Computed values

tetragonal SnPbSe2 (No. 123); r2SCAN meta-GGA; ρ: 7.076 g cm⁻³; nearest-neighbor distance averaged over all atoms: 3.050 Å; average distance between Pb and its 6 nearest neighbours: 3.050 Å; average distance between Sn and its 6 nearest neighbours: 3.050 Å
orthorhombic CaSeO3 (No. 62); DFT (PBE); atomic volume: 15.0 Å³ per atom